Calculated properties

According to DFT (r2SCAN), Be in P63/mmc (in tension along [10-10], other stresses relaxed) has a bond length d of the most stretched Be–Be pair at a tensile strain of 27.5% of 2.737 Å.